- amorphous In-Zn-O with In:Zn = 2:1, O atom (bonded to 3 In and 1 Zn; 3.51 Å from the defect) at interstitial H (charge +1; as a hydroxyl; nearest metals Zn at 2.4 Å, In at 2.5 Å, Zn at 2.5 Å, In at 2.9 Å and Zn at 3.1 Å): r²SCAN (remark: such values missed their lab check; a learned potential made the glass; the sign means little, as η is near 1) ¹⁷O quadrupole coupling constant (C_Q) 2.29 MHz, EFG asymmetry parameter η 0.93
- amorphous InGaZnO_x (In/Ga/Zn molar ratio 1/3/6), O atom (bonded to 1 In and 3 Zn; 3.47 Å from the defect) at an O vacancy (charge 0; the missing O was bonded to 1 Ga and 3 Zn; nearest metals Zn at 1.5 Å, Ga at 1.6 Å, Zn at 2.0 Å, Zn at 2.7 Å and Zn at 3.5 Å): r²SCAN (remark: such values missed their lab check; a learned potential made the glass) ¹⁷O quadrupole coupling constant (C_Q) -1.07 MHz, EFG asymmetry parameter η 0.07
- amorphous In-Zn-O with In:Zn = 1:1, O atom (bonded to 3 In and 1 Zn; 3.55 Å from the defect) at an O vacancy (charge +2; the missing O was bonded to 3 In and 1 Zn; nearest metals Zn at 1.8 Å, In at 2.5 Å, In at 2.7 Å, In at 2.7 Å and Zn at 3.0 Å): LAK on r2SCAN geometries (remark: such values missed their lab check; a learned potential made the glass; includes a lasting rearrangement of the glass) ¹⁷O quadrupole coupling constant (C_Q) -2.41 MHz
- amorphous InGaZnO_x (In/Ga/Zn molar ratio 2/1/3), O atom (bonded to 2 In, 1 Ga and 1 Zn; to 1 In, 1 Ga and 1 Zn without the defect; 2.62 Å from the defect) at interstitial H (charge -1; as H on metal; nearest metals Zn at 1.9 Å, In at 1.9 Å, Zn at 2.1 Å, Zn at 2.2 Å and In at 3.4 Å): LAK on r2SCAN geometries (remark: such values missed their lab check; a learned potential made the glass; usually not the lowest form at this charge; includes a lasting rearrangement of the glass) ¹⁷O quadrupole coupling constant (C_Q) 3.18 MHz